First-principles data

G0W0@ωB97X-D3(BJ)//ωB97X-D3(BJ) gives gaseous WCl5(PMe3) (name: pentachloro(trimethylphosphine)tungsten) (remark: not checked against measurements) a vertical ionization energy from occupied level 7 (counted from the HOMO, degenerate levels as one) of 12.4 eV, a vertical ionization energy from occupied level 8 (counted from the HOMO, degenerate levels as one) of 12.5 eV, a vertical ionization energy from occupied level 9 (counted from the HOMO, degenerate levels as one) of 12.6 eV, a vertical ionization energy from occupied level 10 (counted from the HOMO, degenerate levels as one) of 12.8 eV, a vertical ionization energy from occupied level 11 (counted from the HOMO, degenerate levels as one) of 13.0 eV and a vertical ionization energy from occupied level 12 (counted from the HOMO, degenerate levels as one) of 13.2 eV.
G0W0@ωB97X-D3(BJ)//ωB97X-D3(BJ) predicts that gaseous Htfac (name: trifluoroacetylacetone (enol)) has a vertical ionization energy from occupied level 7 (counted from the HOMO, degenerate levels as one) of 15.1 eV, a vertical ionization energy from occupied level 8 (counted from the HOMO, degenerate levels as one) of 15.5 eV, a vertical ionization energy from occupied level 9 (counted from the HOMO, degenerate levels as one) of 15.8 eV, a vertical ionization energy from occupied level 10 (counted from the HOMO, degenerate levels as one) of 16.1 eV, a vertical ionization energy from occupied level 11 (counted from the HOMO, degenerate levels as one) of 17.0 eV and a vertical ionization energy from occupied level 12 (counted from the HOMO, degenerate levels as one) of 17.0 eV.